First-principles data

At the r2SCAN+rVV10 level, NaTl3In2Br6 (C2/m) shows an E above hull of 47 meV atom⁻¹, a cohesive energy per atom of 2.84 eV/atom, a mass density of 5.53 g cm⁻³ and a ΔH_f (incl. SOC) of -0.932 eV/atom.
At the DFT (r2SCAN) level, CsCr5S8 (C2/m) shows a m_e* of 1.30 m_0.
According to DFT (r2SCAN), Ni2Pd5 (C2/c) has a cell volume per atom of 14 A^3/atom.
At the r2SCAN+rVV10 level, IrNb3S8 (C2/m) shows a volume-normalised absorption cross-section of a small spherical particle in water over 400–700 nm of 13 μm²/μm³ and a volume-normalised absorption cross-section of a small spherical particle in water over 700–1350 nm of 7.6 μm²/μm³.
According to DFT (r2SCAN), Y2Au (Pnma) has a volume-normalised absorption cross-section of a small spherical particle in water over 400–700 nm of 21 μm²/μm³ and a volume-normalised absorption cross-section of a small spherical particle in water over 700–1350 nm of 5.8 μm²/μm³.
According to DFT (r2SCAN), Y2FeSi2 (C2/m) has a net magnetic moment μ of 0.0 μB/atom.
According to r2SCAN with spin–orbit coupling, IrHCl4 (C2/c) has a spin splitting of the valence band of 0.00 meV, a VB spin-splitting coefficient α of 0.00 eV Å, a conduction-band spin splitting of 0.00 meV and a conduction band spin splitting parameter α_c of 0.00 eV Å.
At the hybrid DFT (HSE06) level, Mn6O7F5 (P1) shows a theoretical direct band gap of 2.17 eV.
According to DFT (r2SCAN), Y2Co2Al (Immm) has a lightness (L*) of 77, an a* of 2, a CIE b* of 1 and a metric chroma C*_ab of 2.
At the DFT (r2SCAN) level, CsHS2O6F2 (C2/c) shows an average Bader volume of Cs of 36.4 Å^3, an average Bader volume of H of 1.1 Å^3, an average Bader volume of S of 3.8 Å^3, an average Bader volume of O of 18.5 Å^3 and an average Bader volume of F of 16.1 Å^3.
According to DFT (r2SCAN), LaNiRuGa2 (I-4m2) has a shear modulus of elasticity of 43.8 GPa, an elastic modulus (E) of 115 GPa, a Poisson's ratio of 0.32, a mass density of 8.00 g cm⁻³, an inverse volume compressibility of 103 GPa and a universal anisotropy factor A_U of 0.43.
At the DFT (r2SCAN) level, HfZr2Ir3 (Immm) shows a K_0 of 205 GPa.
According to DFT (r2SCAN), Ni3CrSe4 (P-43m) has a max. atomic-sphere spin moment m_s of 1.54 μ_B.
At the DFT (r2SCAN) level, monoclinic barium magnesium disilicate shows an average Bader volume of Ba of 24.8 Å^3, an average Bader volume of Mg of 5.1 Å^3, an average Bader volume of Si of 2.8 Å^3 and an average Bader volume of O of 17.0 Å^3.
According to DFT (r2SCAN), Rb3NaHg2H8 (P-3m1) has a minimum mercury–hydrogen bond distance d_min of 1.73 Å, a minimum sodium–hydrogen bond distance d_min of 2.35 Å and a minimum rubidium–hydrogen bond distance d_min of 2.81 Å.
At the DFT (r2SCAN) level, Sr3Rh2O6 (R-3c) shows a m_e* of 2.40 m_0.
According to r2SCAN+rVV10, Ge2IrTe2Se2 (C2/m) has a ΔH_f of -0.2 eV/atom.
According to r2SCAN+U, barium iron tantalate (Fm-3m) has a logarithmic volume derivative of the magnetic moment of 0.04 and an inverse volume compressibility of 168 GPa.
At the DFT (r2SCAN) level, YMg9Ag3 (C2/m) shows an elastic stiffness C46 of -0.9 GPa.
According to DFT (r2SCAN), Ba3SrAg4 (Pm) has a cell volume per atom of 35 A^3/atom.
According to DFT (r2SCAN), NaCu4As2 (R-3m) has an orbital-resolved DOS at E_F for Cu 3d (eV⁻¹ per Cu atom) of 0.17, an orbital-resolved DOS at E_F for As 4s (eV⁻¹ per As atom) of 0.018 and an orbital-resolved DOS at E_F for As 4p (eV⁻¹ per As atom) of 0.53.
According to r2SCAN+U, Sr2Pb2Cu2RuO8Cl (P4/mmm) has a net magnetic moment μ of 0.0 μB/atom.
According to r2SCAN+rVV10, C16H19ClO2S (P-1) has a theoretical band-gap energy of 3.2 eV.
According to DFT (r2SCAN), CaFeRuB2 (I-4m2) has a lightness (L*) of 68, an a* of -1, a CIE b* of 4 and a metric chroma C*_ab of 4.
According to r2SCAN+U, InCrF4 (C2/c) has a theoretical direct band gap of 1.20 eV.
At the DFT (r2SCAN) level, LiBa2AlGe2 (Ibam) shows a Ba quadrupolar coupling constant C_Q (absolute value) of 23.4 MHz, a position of the highest-frequency peak in the barium NQR spectrum of 12.7 MHz, an electric field gradient V_zz at Al of 0.82 ×10²¹ V/m², a quadrupole asymmetry parameter for aluminum of 0.73, an Al quadrupolar coupling constant C_Q (absolute value) of 2.89 MHz and a position of the highest-frequency peak in the aluminum NQR spectrum of 0.800 MHz.
At the DFT (r2SCAN) level, Sr2NiRh3As4 (P-4m2) shows an imaginary dielectric function ε_2 (interband only) at 0.5 eV of 59, an imaginary dielectric function ε_2 (interband only) at 0.75 eV of 39, an imaginary dielectric function ε_2 (interband only) at 1 eV of 32, an imaginary dielectric function ε_2 (interband only) at 1.25 eV of 22, an imaginary dielectric function ε_2 (interband only) at 1.5 eV of 15 and an imaginary dielectric function ε_2 (interband only) at 2 eV of 9.4.
According to r2SCAN+U, Sr2LuWO6 (C2/m) has a VB1–VB2 splitting in the spin channel of the VBM of 2.18 eV.
According to DFT (r2SCAN), Na5PuS5 (C2/m) has a net magnetic moment μ of 0.0 μB/atom.
According to DFT (r2SCAN), LaRhZnIn3 (Pmma) has a DOS at the Fermi level of 0.34 per eV per atom.
At the r2SCAN+rVV10 shifted to the HSE06 gap level, Pb2HgO2I2 (C2/m) shows an index of refraction at 589 nm almost perpendicular to the ab-plane of 2.54, a refractive index n along [010] at λ = 589 nm of 2.62 and a 589 nm refractive index along an indicatrix axis inclined at 7° to a of 2.79.
At the DFT (r2SCAN) level, YHf5N6 (C2/m) shows a DOS at the Fermi level (SOC included) of 0.27 per eV per atom and an E_coh (SOC) of 7.13 eV/atom.